{"compound": "clean a-InGaZnO₄ slab", "system": "O atom (bonded to Ru) of intact adsorbed RuO4, coverage 0.86 per nm²", "method": "HSE06 ΔSCF on r2SCAN+rVV10 geometries", "remark": "not checked against measurements; one small patch, and a learned potential made the glass; less sure, as electrons probably drifted into a level that the hole pulls down", "O 1s core-electron binding energy shift (ΔCEBE) relative to O bound to Ru in an isolated RuO₄ molecule [eV]": -1.80}
{"compound": "an extra Cu atom in amorphous Sc2O3", "system": "charge +2, Fermi level at mid-gap, mean over cells' lowest sites", "method": "HSE06 on r2SCAN geometries", "remark": "not checked against measurements; a learned potential made the glass", "solution energy relative to an isolated Cu atom [eV]": -1.91}